crystal; space group; theory; result
U6Fe16Si7; Fm-3m; r²SCAN; "distance between the nearest iron and silicon atoms 2.43 Å; distance between the nearest uranium and iron atoms 2.82 Å"
SrAgF4; I41/a; r²SCAN shifted to the HSE06 gap; "refractive index for 589 nm light polarised normal to the c axis 1.72; refractive index n in the crystallographic c direction at λ = 589 nm 1.53"
Rb2KMg2F7; I4/mmm, No. 139; r²SCAN; "K NQCC (absolute value) 0.039 MHz; highest pure quadrupole resonance frequency of potassium 0.020 MHz; Vzz at the Mg nucleus -0.43 ×10²¹ V/m²; electric field gradient asymmetry η at the magnesium nucleus 0.00; Mg NQCC (absolute value) 2.08 MHz; highest pure quadrupole resonance frequency of magnesium 0.625 MHz"
AgRh2S4; Fd-3m, No. 227; r²SCAN; "ε2^inter(0.5 eV) 15; ε2^inter(0.75 eV) 7.6; ε2^inter(1 eV) 4.3; ε2^inter(1.25 eV) 3.9; ε2^inter(1.5 eV) 9.9; ε2^inter(2 eV) 9.6"